Simulation summary

Sc3HfSn2C2 [P3m1] by PBEsol -> atomic volume 18 Å^3/atom
monoclinic intermetallic K₃Na₃Bi₂ [Cm] by PET-OMat-S (machine-learned potential) -> atomic volume 39 Å^3/atom
orthorhombic Al₄InP₂Sb₃ [Imm2] by PET-OMat-S (machine-learned potential) -> atomic volume 27 Å^3/atom
Sr2CN2F2 [P-3m1] by r2SCAN+SOC -> atomic volume 17 Å^3/atom
RuB [P63/mmc] by SevenNet-l3i5 (machine-learned potential) -> atomic volume 11 Å^3/atom
orthorhombic intermetallic HfAu₄ [Fmmm] by r2SCAN -> atomic volume 18 Å^3/atom
tetragonal Cs₂TlVSe₄ (cesium thallium vanadium selenide) [I4̄2m] by MACE-MPA-0 (machine-learned potential) -> atomic volume 37 Å^3/atom
orthorhombic Pb₃ZnSTe₃ [Amm2] by HSE06 -> atomic volume 32 Å^3/atom
triclinic CaMgP₂Te₃Se₃ [P1] by r2SCAN+D3(BJ) -> atomic volume 29 Å^3/atom
tetragonal intermetallic Sc₃ZnAl₂ [P4/mmm] by PBEsol -> atomic volume 19 Å^3/atom
monoclinic CsHgBrICl [P2₁/m] by PBEsol -> atomic volume 42 Å^3/atom
Y2CBr2 [R-3m] by PET-OMAD-S+D3(BJ) (machine-learned potential) -> atomic volume 22 Å^3/atom